Simulation summary

initially bare TiN(100), then modified (added H: 16.8 per nm²), recoil ejection of NH3 from the surface, kick along the outward normal to the group NH3 as a whole, which has 1 N-Ti bond to the surface and whose N lies 0.49 Å below the highest atom, 0.71 nm² cell at 0 K by DFT-r2SCAN -> initial length of the N–Ti bond to the surface 2.21 Å, pre-kick mean N-H bond length in the group 1.02 Å, total QTAIM charge of the group prior to recoil 0.05 e, net Bader charge of the kicked nitrogen atom prior to recoil -1.36 e, mean Bader charge on the bonded Ti neighbors before the kick 1.76 e